{"compound": "rhombohedral AlMg₄Sb", "space_group": "R3̄m", "system": "neutral point defect Mgᵢ, 24-atom supercell, referenced to the pure elements", "method": "PBEsol", "E_form [eV]": 0.42}
{"compound": "monoclinic C₅Nb₆", "method": "PBE", "minimum distance between any two atoms [Å]": 2.115}